tetragonal Mg2CrRh5B2 [P4/mbm]
functional: DFT (PBEsol)
remark: not the ground state
electronic density of states near the Fermi level (within about 0.4 eV): 0.502 states/eV per atom
near-EF spin polarization: 47.74 %
max. atomic spin moment ms: 1.820 μ_B

orthorhombic ZrTiMo2Si4 [Pmm2], Hf_{Zr} center, site fraction 1/4
functional: DFT (PBEsol)
electronic density of states near the Fermi level (within about 0.4 eV): 0.623 states/eV per atom

hexagonal Au2Sb [P63/mmc], Si_{Sb} center, site fraction 1/8
functional: PBEsol+D3(BJ)
electronic density of states near the Fermi level (within about 0.4 eV): 0.375 states/eV per atom

trigonal TaSn3S8 [P-3m1]
functional: HSE06+D3(BJ)
electronic density of states near the Fermi level (within about 0.4 eV): 0.142 states/eV per atom

D022 VAl3 [I4/mmm], Zr_{Al} center (site 1 of 2), site fraction 1/27
functional: DFT (LDA)
remark: doubtful: the average over energy may be far from the value at the Fermi level itself, and can even change the other way
electronic density of states near the Fermi level (within about 0.4 eV): 0.378 states/eV per atom

rhombohedral Hf2Nb2WC5 [R3m], O_{C} center (next to 3 Hf and 3 W), site fraction 1/20
functional: DFT (r2SCAN)
electronic density of states near the Fermi level (within about 0.4 eV): 0.277 states/eV per atom

tetragonal ZrRh5Si [P4/mmm]
functional: r2SCAN+rVV10
electronic density of states near the Fermi level (within about 0.4 eV): 0.785 states/eV per atom

tetragonal Ti2TaNi2Al5 [P4/mbm]
functional: DFT (PBEsol)
electronic density of states near the Fermi level (within about 0.4 eV): 0.635 states/eV per atom
G_VRH: 79.74 GPa
Hill-averaged Young's modulus: 202.6 GPa
stiffness matrix element C11: 226.2 GPa
stiffness matrix element C12: 112.6 GPa
stiffness matrix element C13: 95.46 GPa

Y3Pt12Sn [P4/mmm], neutral Sn interstitial, 32-atom cell
functional: DFT (PBEsol)
electronic density of states near the Fermi level (within about 0.4 eV): 0.404 states/eV per atom

hexagonal Nb3AsTe3 [P63/m]
functional: MGGAC
electronic density of states near the Fermi level (within about 0.4 eV): 0.407 states/eV per atom

tetragonal Ti3RuCu2 [P4/mmm]
functional: N12
electronic density of states near the Fermi level (within about 0.4 eV): 1.008 states/eV per atom
near-EF spin polarization: -0.63 %
max. atomic spin moment ms: 0.554 μ_B

monoclinic Ag3Cu2Al5 [Cm], neutral V_{Al} center (next to 4 Ag, 6 Al and 2 Cu), calculated in a cell of 30 atoms
functional: MGGAC
electronic density of states near the Fermi level (within about 0.4 eV): 0.218 states/eV per atom

rhombohedral Ni3Cu3Al2 [R3m], Pt_{Cu} center (next to 4 Al, 1 Cu and 3 Ni), site fraction 1/12
functional: DFT (PBEsol)
electronic density of states near the Fermi level (within about 0.4 eV): 0.545 states/eV per atom

tetragonal Hf3V3Nb2Co4 [I4/mmm]
functional: DFT (PBEsol)
electronic density of states near the Fermi level (within about 0.4 eV): 1.248 states/eV per atom
near-EF spin polarization: 10.63 %
max. atomic spin moment ms: 0.729 μ_B

orthorhombic Ru3NiAl4 [Pmmm], Ag_{Ni} center, site fraction 1/4
functional: MGGAC
electronic density of states near the Fermi level (within about 0.4 eV): 0.376 states/eV per atom

tetragonal TiNi6Ge [P4/mmm], neutral V_{Ni} center (next to 4 Ge and 8 Ni), calculated in a cell of 32 atoms
functional: r2SCAN+rVV10
electronic density of states near the Fermi level (within about 0.4 eV): 0.548 states/eV per atom

orthorhombic Ti3AlCu12 [Fmm2]
functional: SOGGA
electronic density of states near the Fermi level (within about 0.4 eV): 0.504 states/eV per atom

trigonal Ba3LaSn2O9 [P-3m1], neutral V_{O} center (6-fold site), calculated in a cell of 30 atoms
functional: DFT (PBEsol)
electronic density of states near the Fermi level (within about 0.4 eV): 0.001 states/eV per atom

zeta′-Au5Sn, Na_{Sn} center, site fraction 1/4
functional: DFT (r2SCAN)
remark: doubtful
electronic density of states near the Fermi level (within about 0.4 eV): 0.311 states/eV per atom

rhombohedral Zr2ZnGa3 [R-3m]
functional: r2SCAN+SOC
electronic density of states near the Fermi level (within about 0.4 eV): 0.439 states/eV per atom

trigonal Sc2C [P-3m1]
functional: DFT (r2SCAN)
electronic density of states near the Fermi level (within about 0.4 eV): 0.737 states/eV per atom

NbMoS2Se2, Te_{S} center (next to 1 Mo and 2 Nb) in a sheet, site fraction 1/12
functional: hybrid DFT (HSE06)
electronic density of states near the Fermi level (within about 0.4 eV): 0.260 states/eV per atom

tetragonal RhPt2 [I4/mmm], Pd_{Rh} center, site fraction 1/9
functional: hybrid DFT (HSE06)
electronic density of states near the Fermi level (within about 0.4 eV): 1.143 states/eV per atom

tetragonal Tl2VClF5 [I4mm]
functional: SCAN+rVV10
electronic density of states near the Fermi level (within about 0.4 eV): 0.310 states/eV per atom
near-EF spin polarization: 100 %
max. atomic spin moment ms: 1.011 μ_B